Compound; Space group; System; Theory; Remark; Result; expt.
TaWMo4RuIr; Pmm2; -; HSE06; -; volume 15.4 Å³ per atom; -
Fe; P6/mmm, No. 191; -; PBEsol+SOC; doubtful; magnetic moment per atom 0.48 μB/atom; Fe (Im-3m): saturation moment per atom = 2.22 μB (from saturation magnetisation)
CdIn2GeAs4; I-42m; (100) surface, 9.0 Å film; r²SCAN; -; EA 4.53 eV; -
Sn3ZnAg4Sr2; P-4m2, No. 115; neutral Va_Ag center (site 3 of 3), 30-atom host supercell; r2SCAN+SOC; -; density of electronic states g(E) within roughly 0.4 eV on either side of the Fermi level 0.433 states/eV per atom; -
Rb3CrH6; Fm-3m; (110) surface, 9.3 Å film; r²SCAN; -; VBM depth below vacuum 3.77 eV; -
HfGeO4; P4/nbm; Ti substituting for Hf, 1 in 8; LDA; doubtful: it includes the strain energy of another functional's geometry; ΔE_sub 2.28 eV; -
Ga2PBi; I-42d, No. 122; (110) surface plane, 8.3-Å-thick slab; GGA-PBEsol; -; VBM depth below vacuum 4.63 eV; -
Co3Cr; P4/mmm, No. 123; neutral Va_Cr center, 32-atom host supercell; r²SCAN; doubtful; "density of electronic states g(E) within roughly 0.4 eV on either side of the Fermi level 0.862 states/eV per atom; spin polarization P close to the Fermi level -34.68 %; total spin magnetic moment of the cell 44.65 μ_B; maximum spin magnetic moment on a single atom 2.798 μ_B"; -
rutile GeO2; P4_2/mnm, No. 136; F_O center, 12.5% F doping; optB88-vdW; -; "computed largest energy gap near the Fermi level 0.371 eV; computed HOMO-LUMO gap 0.000 eV"; undoped GeO2 (rutile, P42/mnm): band gap = 4.68 eV
Al2B2N3As; Cm, No. 8; (010) surface plane, 6.6-Å-thick slab; HSE12s+SOC; -; computed E_g^dir 1.734 eV; -
AlYN2; P4/mmm, No. 123; -; WC; doubtful: it includes the strain energy of another functional's geometry; E_mix (ref. YN and AlN, both Fm-3m) 454.5 meV atom⁻¹; -
chalcopyrite MgSiAs2; I-42d; -; HSE06; -; "arithmetic mean of the Voigt and Reuss shear moduli 32.58 GPa; VRH Young's modulus 84.07 GPa; elastic stiffness c11 107.6 GPa; elastic stiffness c12 46.84 GPa; elastic stiffness c13 54.86 GPa; elastic stiffness c33 77.94 GPa"; -
Cr2NiB2; Immm; -; HISS; -; density of electronic states g(E) within roughly 0.2 eV on either side of the Fermi level 0.296 states/eV per atom; -
ordered GaAs0.75Sb0.25; Pmm2, No. 25; Sn_As center (site 1 of 2), 1 out of 12; r²SCAN; -; "lattice parameter a 4.106 angstrom; b 8.237 angstrom; length of lattice vector c 5.805 angstrom; average distance from the impurity site to the 4 nearest atoms 2.587 angstrom; per-atom volume change ΔV/V_0 1.478 %"; -
YCaTeSe; R3m, No. 160; (11-20) surface plane, 8.4-Å-thick slab; GGA-PBEsol; -; WF 2.95 eV; -
Al6PtSr; P4/mmm, No. 123; neutral H_i center, 32-atom host supercell; r²SCAN; -; maximum host-atom displacement 0.128 angstrom; -
MgAg2Cu; -; (100) film, about 10 Å thick ({110} on the underlying tetragonal axes); HSE06; -; computed band-gap energy 0.00 eV; -
BiLa14Mg; P4/mmm, No. 123; neutral Va_La center (site 3 of 5), 32-atom host supercell; r²SCAN; -; "mean radial displacement of the defect's first coordination shell (positive outward) -0.075 angstrom; maximum host-atom displacement 0.164 angstrom"; -
BiLa2Te; I4_1/amd, No. 141; (001) surface plane, 9.7-Å-thick slab; r²SCAN; doubtful; density of electronic states g(E) within roughly 0.2 eV on either side of the Fermi level 0.420 states/eV per atom; -
Si2Ge; P4_32_12, No. 96; -; GGA-PBEsol; -; E_f 0.14 eV atom⁻¹; -
ZnCaSbH; R-3m, No. 166; (11-20) surface plane, 6.5-Å-thick slab; optB88-vdW; -; computed band-gap energy 0.92 eV; -
HgCs2Te2; Ibam, No. 72; -; PBEsol+D3; -; electron effective mass 0.23 m_0; -
Sc5Al3N8; P2/m; Hg substituting for Al (site 1 of 2), 1 in 6; LDA; doubtful: the moment doesn't fit the electron count, so bands are partly filled on this k-mesh; "total spin magnetic moment of the cell 0.663 μ_B; maximum spin magnetic moment on a single atom 0.099 μ_B"; -
In4MnCaSe8; R3m, No. 160; S_Se center (next to 4 In), 1 out of 16; r²SCAN; -; "lattice parameter a 8.150 angstrom; length of lattice vector c 19.68 angstrom; average distance from the impurity site to the 4 nearest atoms 2.742 angstrom; per-atom volume change ΔV/V_0 -0.906 %"; -
Cs2Cu2SSe; Amm2; (010) surface, 8.0 Å film; r²SCAN; -; VBM depth below vacuum 2.65 eV; -
NaCl-type HfC; -; -; vdW-DF3-opt1; -; density of electronic states g(E) within roughly 0.4 eV on either side of the Fermi level 0.142 states/eV per atom; -
Sc2N; -; (001)-cut slab, roughly 7 Å in thickness, outermost Sc sites occupied by Ti; r²SCAN; doubtful; WF 2.97 eV; -
AuLa2Sb4; P-4m2, No. 115; Sn_Sb center (site 2 of 3), 6.25% Sn doping; MVS; -; density of electronic states g(E) within roughly 0.4 eV on either side of the Fermi level 0.384 states/eV per atom; -
MoTa2ZrS8; Pmm2, No. 25; neutral Mo_Ta center (site 2 of 2), 24-atom simulation cell, with respect to the elemental phases; r²SCAN; doubtful: it includes the strain energy of another functional's geometry; defect formation energy 0.82 eV; -
TiNbCo8Cu2; Cm; Zn substituting for Cu (next to 12 Co, 3 Cu and 1 Nb), 1 in 6; r²SCAN; doubtful; "density of electronic states g(E) within roughly 0.4 eV on either side of the Fermi level 0.959 states/eV per atom; spin polarization P close to the Fermi level -43.86 %; total spin magnetic moment of the cell 34.82 μ_B; maximum spin magnetic moment on a single atom 1.928 μ_B"; -
Au2ZrMg3; Pmc2_1, No. 26; -; PET-OMAD-S (machine-learned potential); doubtful: it relaxed to a cell whose proportions differ from the given one's by over 8%; E_f -0.46 eV atom⁻¹; -
Be2BaN2; I4/mcm, No. 140; (101) surface plane, 9.3-Å-thick slab; PBEsol+D3; -; computed band-gap energy 1.43 eV; -